Computed values

hexagonal Au5Fe (space group P-62m) by r²SCAN => ε_2^inter(0.5 eV) 58, ε_2^inter(0.75 eV) 34, ε_2^inter(1 eV) 26, ε_2^inter(1.25 eV) 18, ε_2^inter(1.5 eV) 16, ε_2^inter(2 eV) 13
monoclinic Ru2Tm5 (space group C2/c) by r²SCAN => ε_2^inter(3 eV) 17, ε_2^inter(5 eV) 5.7
CaBi2 (space group I41/amd) by r2SCAN+rVV10 => ε_2^inter(0.5 eV) 56, ε_2^inter(0.75 eV) 39, ε_2^inter(1 eV) 35, ε_2^inter(1.25 eV) 28, ε_2^inter(1.5 eV) 24, ε_2^inter(2 eV) 20
rhombohedral Sb3As (space group R-3m) by r2SCAN+rVV10 => ε_2^inter(0.5 eV) 182, ε_2^inter(0.75 eV) 61, ε_2^inter(1 eV) 59, ε_2^inter(1.25 eV) 47, ε_2^inter(1.5 eV) 23, ε_2^inter(2 eV) 8.5
Ti6Ni2N (space group C2/m) by r²SCAN => ε_2^inter(3 eV) 15, ε_2^inter(5 eV) 7.7
rhombohedral Al9Sr4Ba (space group R-3m) by r²SCAN => ε_2^inter(3 eV) 14, ε_2^inter(5 eV) 4.6
tetragonal GaRu5Ti4 (space group P4/mmm) by r²SCAN => ε_2^inter(0.5 eV) 22, ε_2^inter(0.75 eV) 13, ε_2^inter(1 eV) 7.1, ε_2^inter(1.25 eV) 12, ε_2^inter(1.5 eV) 23, ε_2^inter(2 eV) 33
BaSr2Pt7B2 (space group R-3m) by r²SCAN => ε_2^inter(0.5 eV) 39, ε_2^inter(0.75 eV) 37, ε_2^inter(1 eV) 53, ε_2^inter(1.25 eV) 38, ε_2^inter(1.5 eV) 27, ε_2^inter(2 eV) 14
orthorhombic Au4Sr3Si4 (space group Immm) by r²SCAN => ε_2^inter(0.5 eV) 50, ε_2^inter(0.75 eV) 41, ε_2^inter(1 eV) 28, ε_2^inter(1.25 eV) 17, ε_2^inter(1.5 eV) 11, ε_2^inter(2 eV) 10
orthorhombic Co2Ta3Hf (space group Fmm2) by r²SCAN => ε_2^inter(0.5 eV) 126, ε_2^inter(0.75 eV) 70, ε_2^inter(1 eV) 46, ε_2^inter(1.25 eV) 42, ε_2^inter(1.5 eV) 38, ε_2^inter(2 eV) 27
tetragonal AlGa4Mg2 (space group I4/mmm) by r²SCAN => ε_2^inter(0.5 eV) 52, ε_2^inter(0.75 eV) 44, ε_2^inter(1 eV) 58, ε_2^inter(1.25 eV) 44, ε_2^inter(1.5 eV) 33, ε_2^inter(2 eV) 51
Co7Zn (space group Fm-3m) by r²SCAN => ε_2^inter(3 eV) 16, ε_2^inter(5 eV) 5.0